Calculated properties

Calculations on LuB6 (lutetium hexaboride) in Pm-3m, No. 221 with GGA-PBEsol yield a N(E) within ~0.2 eV of EF of 0.116 states/eV per atom, an isotropic shear modulus μ (Hill approximation) of 56.78 GPa, an E_VRH of 154.0 GPa, an elastic constant C11 of 455.7 GPa, an elastic constant C12 of 39.90 GPa and an elastic constant C44 of 13.84 GPa.
With GGA-PBEsol, we obtain for Ni3Zn3Ge2 in Pm, No. 6 (ε_biax = +1.5% in the (001) plane, all other strains zero) a N(E) within ~0.2 eV of EF of 0.403 states/eV per atom, a strain energy Es of 5.154 meV per atom and an average in-plane normal stress (+ tensile, − compressive) of 4.274 GPa.
Calculations on Li2ScTa in Pmm2, No. 25 (-0.75% uniaxial strain parallel to [100]) with LDA (remark: doubtful: the average over energy may be far from the value at the Fermi level itself, and can even change the other way) yield a N(E) within ~0.2 eV of EF of 0.746 states/eV per atom.
With r2SCAN+rVV10, we obtain for WC-type tungsten mononitride a N(E) within ~0.2 eV of EF of 0.483 states/eV per atom, a ⟨vF⟩ of 7.504 10⁵ m/s, an isotropic shear modulus μ (Hill approximation) of 184.3 GPa, an E_VRH of 482.6 GPa, a ΔE relative to the WZ phase of -77.98 meV per atom and a Voigt-Reuss-Hill Poisson ratio ν_VRH of 0.309. When WN (phase not stated) is measured, the Young's modulus is 390 GPa (single crystal).
Calculations on B2 cobalt monoaluminide in Pm-3m, No. 221 with r²SCAN yield a N(E) within ~0.2 eV of EF of 0.346 states/eV per atom and a melting temperature of 2380 K. As measured, it has a melting point of 1918 K.
With GGA-PBEsol, we obtain for Sn4Ge5C in R3m, No. 160 a N(E) within ~0.2 eV of EF of 0.201 states/eV per atom.
Calculations on Fe4Co3Pt in P4/mmm (+2% biaxial strain in the (100) plane) with GGA-PBEsol yield a N(E) within ~0.2 eV of EF of 0.983 states/eV per atom, a spin polarization near EF of -68.50 %, a largest local spin magnetic moment μ_spin of 2.775 μB, a strain energy Es of 4.663 meV per atom and an average in-plane normal stress (+ tensile, − compressive) of 3.123 GPa.
Calculations on TaNbVN3 in P3m1, No. 156 (+2% uniaxial strain parallel to [1-100]) with GGA-PBE yield a N(E) within ~0.2 eV of EF of 0.120 states/eV per atom.